DFT results

α-cristobalite SiO2(101) with 4.9 single silanols per nm², band of the O-H stretch of weakly hydrogen-bonded OH bonded to Si (the lower in wavenumber of 2 such; 2 modes per cell) at the reacting site before the step Ru(chd)(CO)3 → Ru(chd)(CO)2* + CO (chd = 1,3-cyclohexadiene), 1.6 nm² cell | r2SCAN+rVV10 (remark: such values missed their lab check in r2SCAN+rVV10; rough for a hydrogen-bonded group) | ν$_{anh}$ (Morse estimate) 3499 cm⁻¹
(0001)-oriented β-Si$_3$N$_4$ with 6.0 NH$_2$ and 6.0 NH surface species per nm², band of the N-H stretch of hydrogen-bonded NH bonded to two Si (the lower in wavenumber of 2 such; one mode per cell) at the reacting site after the step N-H* + SiHCl3 → N-SiHCl2* + HCl, slab model with a cell area of 1.5 nm² | r2SCAN+rVV10 (remark: such values missed their lab check in r2SCAN+rVV10; the product may have lower forms; rough for a hydrogen-bonded group) | ν$_{anh}$ (Morse estimate) 3013 cm⁻¹
amorphous InGaZnO$_4$ surface model (OH coverage = 6.9 nm⁻²), band of the O-H stretch of hydrogen-bonded OH bonded to two Zn (one mode per cell) at the reacting site after the step O-H* + AlMe3 → O-AlMe2* + CH4, slab model with a cell area of 1.2 nm² | r2SCAN+rVV10 (remark: such values missed their lab check in r2SCAN+rVV10; one small patch, and a learned potential made the glass; the product may have lower forms; rough for a hydrogen-bonded group) | ν$_{anh}$ (Morse estimate) 3374 cm⁻¹
hydroxylated ($\bar{1}$11) surface of monoclinic HfO$_2$ with 2.3 terminal OH/nm² and 2.3 bridging OH/nm², band of the O-H stretch of hydrogen-bonded OH bonded to two Hf (the 3rd highest in wavenumber of 3 such; one mode per cell) at the reacting site after the step O-H* + TiCl4 → O-TiCl3* + HCl, slab model with a cell area of 1.3 nm² | r2SCAN+rVV10 (remark: such values missed their lab check in r2SCAN+rVV10; the product may have lower forms; rough for a hydrogen-bonded group) | ν$_{anh}$ (Morse estimate) 2762 cm⁻¹